Calculations on the reaction N-SiH2I* + H → N-SiH2* + HI (ligand's removal by a hydrogen atom; following N-H* + SiH2I2 → N-SiH2I* + HI; the grafted Si is bonded to one NH of the surface) on β-Si$_{3}$N$_{4}$(0001) terminated with 6.0 NH$_{2}$ and 6.0 NH groups per nm² (A$_{cell}$ = 1.50 nm²) with transition-state theory on HSE06-D3(BJ)//r2SCAN+rVV10 with a ωB97M-V cluster correction (remark: not checked against measurements; the products lie above the transition state; the saddle may be that of another motion) yield a log10 of the gas-surface reaction rate per available site (s⁻¹) at a reactant partial pressure of 1 Torr and 100 °C of 3.0, a log10 of the gas-surface reaction rate per available site (s⁻¹) at a reactant partial pressure of 1 Torr and 200 °C of 3.7, a log10 of the gas-surface reaction rate per available site (s⁻¹) at a reactant partial pressure of 1 Torr and 300 °C of 4.2 and a log10 of the gas-surface reaction rate per available site (s⁻¹) at a reactant partial pressure of 1 Torr and 400 °C of 4.5.

Calculations on the etch step (*Si)2(*SiF)SnF + HF(g) → (*Si)2SnF2 + *SiHF (HF breaking the Sn-Si dimer bond; Sn in place of the reacting Si atom) on Si(100)-(2×1):F with one F per dimer atom (A$_{cell}$ = 1.18 nm²) with transition-state theory on HSE06-D3(BJ)//r2SCAN+rVV10 with a ωB97M-V cluster correction (remark: r2SCAN+rVV10 missed its lab check on barriers) yield a log10 of the forward rate per vacant site (s⁻¹) from the gas at a reactant partial pressure of 1 Torr and 25 °C of -13.7, a log10 of the forward rate per vacant site (s⁻¹) from the gas at a reactant partial pressure of 1 Torr and 250 °C of -6.6, a log10 of the forward rate per vacant site (s⁻¹) from the gas at a reactant partial pressure of 1 Torr and 600 °C of -2.8, a log10(k/s⁻¹) for barrier crossing from the adsorbed state at 25 °C of -8.3, a log10(k/s⁻¹) for barrier crossing from the adsorbed state at 250 °C of 0.6 and a log10(k/s⁻¹) for barrier crossing from the adsorbed state at 600 °C of 5.3.

With transition-state theory on HSE06-D3(BJ)//r2SCAN+rVV10 with a ωB97M-V cluster correction, we obtain for the etch step (*O)3SiF + HCOOH(g) → (*O)2SiF(OCHO) + *OH (HCOOH breaking the Si-O back bond) on a-SiO$_{2}$ with 4.1 surface OH sites per nm² (at the Si atom initially bonded to one F (1.59 Å) and three O (1.60, 1.61, 1.63 Å), 1.63 Å bond cleaved, 1.45 nm² surface cell) (remark: r2SCAN+rVV10 missed its lab check on barriers; one patch of a glass that a learned potential made; one site of one small amorphous model; the reference surface relaxed to a lower form; the surface is metastable, as it has a lower form) a log10 of the forward rate per vacant site (s⁻¹) from the gas at a reactant partial pressure of 1 Torr and 250 °C of -4.4, a log10 of the forward rate per vacant site (s⁻¹) from the gas at a reactant partial pressure of 1 Torr and 600 °C of -2.4, a log10(k/s⁻¹) for barrier crossing from the adsorbed state at 25 °C of -8.7, a log10(k/s⁻¹) for barrier crossing from the adsorbed state at 250 °C of 0.0 and a log10(k/s⁻¹) for barrier crossing from the adsorbed state at 600 °C of 4.6.

With transition-state theory on RPBE//r2SCAN+rVV10, we obtain for the reaction SiH4(g) + Cl* → SiH3* + HCl(g) (exchange with a surface group; the two bonds swap partners) at a surface Ge atom on Cl-covered Ge(001)-2×1 (in-plane supercell area 2.56 nm²) (remark: not checked against measurements) a log10 of the rate in s⁻¹ per unoccupied site for gas-phase reactant at 1 Torr crossing the barrier at 300 °C of -16.1, a log10 of the rate in s⁻¹ per unoccupied site for gas-phase reactant at 1 Torr crossing the barrier at 400 °C of -13.2 and a log10 of the rate in s⁻¹ per unoccupied site for gas-phase reactant at 1 Torr crossing the barrier at 500 °C of -11.1.

Calculations on the reaction SiHCl3(g) → SiHCl2* + Cl* (dissociative adsorption) at two neighbouring top atoms (bare C and bare C) on otherwise H-covered 4H-SiC(000$\bar{1}$) (in-plane supercell area 0.98 nm²) with transition-state theory on RPBE//r2SCAN+rVV10 (remark: r2SCAN+rVV10 missed its lab check on barriers; a spin crossing wasn't calculated; its electronic state is in doubt) yield a log10 of the rate in s⁻¹ per unoccupied site for gas-phase reactant at 1 Torr crossing the barrier at 1100 °C of -2.4, a log10 of the rate in s⁻¹ per unoccupied site for gas-phase reactant at 1 Torr crossing the barrier at 1350 °C of -1.6 and a log10 of the rate in s⁻¹ per unoccupied site for gas-phase reactant at 1 Torr crossing the barrier at 1600 °C of -1.0.

Calculations on the etch step *In + *OH + HF(g) → *In-F + H2O(g) (HF turning OH into H2O, with its F going to In; once the site has reacted with 1 HF) on a-InGaZnO$_{4}$ surface, no adsorbates (1.16 nm² slab cell) with transition-state theory on HSE06-D3(BJ)//r2SCAN+rVV10 (remark: not checked against measurements; one patch of a glass that a learned potential made; the products lie above the transition state) yield a base-10 logarithm of the forward rate per unoccupied site in s⁻¹, from the gas at 1 Torr, 25 °C of 4.9, a base-10 logarithm of the forward rate per unoccupied site in s⁻¹, from the gas at 1 Torr, 250 °C of 3.7, a base-10 logarithm of the forward rate per unoccupied site in s⁻¹, from the gas at 1 Torr, 600 °C of 3.1, a log10(k/s⁻¹) from the adsorbed state at 25 °C of 8.8, a log10(k/s⁻¹) from the adsorbed state at 250 °C of 10.1 and a log10(k/s⁻¹) from the adsorbed state at 600 °C of 10.7.

Calculations on the reaction H(g) + Cl* → HCl(g) (abstraction by a radical) at a surface Ge atom next to Ge on Cl-covered Si(001)-2×1 (in-plane supercell area 2.36 nm²) with transition-state theory on HSE06-D3(BJ)//r2SCAN+rVV10 with a CCSD(T) cluster correction (remark: r2SCAN+rVV10 missed its lab check on barriers) yield a log10 of the rate in s⁻¹ per unoccupied site for gas-phase reactant at 1 Torr crossing the barrier at 400 °C of 4.3, a log10 of the rate in s⁻¹ per unoccupied site for gas-phase reactant at 1 Torr crossing the barrier at 600 °C of 4.8, a log10 of the rate in s⁻¹ per unoccupied site for gas-phase reactant at 1 Torr crossing the barrier at 800 °C of 5.1 and a log10 of the rate in s⁻¹ per unoccupied site for gas-phase reactant at 1 Torr crossing the barrier at 1000 °C of 5.3.

With transition-state theory on RPBE//r2SCAN+rVV10, we obtain for the ligand transfer F* + CCl4 → Cl* + CFCl3, which hands Cl to a top Ga atom (originally bonded to 3 F and 2 O) on fluorinated β-Ga$_{2}$O$_{3}$(010) with 11.6×10¹⁴ F/cm² (1.37 nm² slab cell) (remark: r2SCAN+rVV10 missed its lab check on barriers; the saddle may be that of another motion; the surface is metastable, as it has a lower form) a base-10 logarithm of the forward rate per unoccupied site in s⁻¹, from the gas at 1 Torr, 150 °C of -9.2, a base-10 logarithm of the forward rate per unoccupied site in s⁻¹, from the gas at 1 Torr, 250 °C of -7.1 and a base-10 logarithm of the forward rate per unoccupied site in s⁻¹, from the gas at 1 Torr, 350 °C of -5.6.